| formula | system | functional | remark | result |
|---|---|---|---|---|
| surface reaction Ti(NH)I3_ads → TiNI3_ads + H_ads on TiN(100), N/Ti termination | - | rev-vdW-DF2 | - | N-H distance in the transition state (breaking bond) 1.38 Å; magnitude of the transition state's imaginary frequency (rigid slab) 1460 cm-1; net Bader charge on the adsorbate in the transition state -0.83 e; zero-point correction to the forward barrier -0.11 eV |
| In2O3 in the amorphous state | O atom (bonded to 4 In at 2.11 to 2.29 Å), melt-quench model no. 3, without defects | r2SCAN with semicore states | such values missed their lab check; a learned potential made the glass; the sign means little, as η is near 1 | quadrupole coupling C_Q of ¹⁷O 2.83 MHz |